r²SCAN+rVV10 predicts that the band of the bend of OH bonded to Si (mixed with the Si-O stretch of OH bonded to Si; motion of the slab's own bonds; the lower in wavenumber of 2 such; one mode per cell) at the reacting site before the step O-H* + Si(nPr)Cl3 → O-Si(nPr)Cl2* + HCl on a-SiO2 surface at a coverage of 4.1 OH/nm² (1.5 nm² cell) (remark: not checked against measurements; one small patch, and a learned potential made the glass; less sure, as it couples to atoms that were held) has a per-cell infrared absorption intensity for light polarized normal to the surface of 20 km/mol.